Simulation summary

Q: What does vdW-DF2 give for monoclinic MnPS3 [C2/m]?
A: The heat of formation is -0.45 eV atom⁻¹.

Task: estimate the r²SCAN with spin-orbit coupling result for tetragonal MoNa3O4Cl [P4/nmm] (geometry optimized with r2SCAN).
Answer: theoretical VBM–CBM gap 4.79 eV